Cu2Sb-type AlMnGe, neutral manganese-on-aluminum antisite defect (MnAl), 24-atom cell, from the pure elements by MACE-MPA-0 (machine-learned potential) => E_f 0.78 eV
Li2VAlO4 (Pmmn) by PBE0 (remark: doubtful) => theoretical widest band gap in the vicinity of the Fermi level 3.457 eV